With r²SCAN, we obtain for Ni1 O10 Sr4 V2 (I4/mmm, #139) a max. atomic spin moment m<sub>s</sub> of 1.340 Bohr magnetons.
Calculations on Mo1 Nb1 Se3 Te1 (P3m1, #156) with rev-vdW-DF2 yield a DOS near E<sub>F</sub> (about ±0.2 eV) of 0.660 states/eV per atom.
Calculations on Ag1 Hg1 Na1 Te2 (P-4m2, #115) with PET-OMAD-S (machine-learned potential) yield a bulk modulus B of 37 GPa.
With PBEsol, we obtain for Hf1 N4 O4 Sn1 W2 (Cm, #8) a crystal density of 7.907 g/cm3, an average nearest-neighbour interatomic distance of 1.927 Å, an a-axis lattice constant of 13.15 Å, a b-axis lattice constant of 3.852 Å, a c-axis length of 6.818 Å and a conventional unit cell angle β of 107.3 °.
With LDA, we obtain for ordered ZnS<sub>0.75</sub>Se<sub>0.25</sub> (P3m1, #156) a computed electronic band gap of 1.56 eV.
With PET-OMat-S (machine-learned potential), we obtain for Nb1 O4 V1 (I4<sub>1</sub>md, #109) a lowest zone-center optical phonon frequency (negative if imaginary) of 70.82 cm-1.
With HSE06@PBE, we obtain for ordered MoSTe<sub>0.5</sub>Se<sub>0.5</sub> (P3m1, #156) a computed electronic band gap of 0.77 eV.
With PBEsol, we obtain for ordered BeZnSe<sub>0.5</sub>S<sub>0.5</sub>Te (P3m1, #156) an electron band mass of 0.25 m_e.
With PBE+D4, we obtain for ordered Al<sub>0.125</sub>Ga<sub>0.875</sub>P<sub>0.125</sub>As<sub>0.875</sub> (Cm, #8) a m<sub>h</sub>* (harmonic average over directions) of 0.119 m_e.
With PBEsol, we obtain for La2GaAlO6 (R-3) (on the lattice of In2GaAlO6) a computed minimum direct band gap of 3.873 eV.
Calculations on S2 Sr1 (I4/mmm, #139) with WC yield an electron band mass of 0.80 m_e.
With PET-MAD-S 1.6 (machine-learned potential), we obtain for ordered Ta<sub>0.5</sub>Nb<sub>0.5</sub>P (Imm2, #44) (under biaxial strain of -1% in the (010) plane) a cell volume per atom of 15.7 Å^3/atom.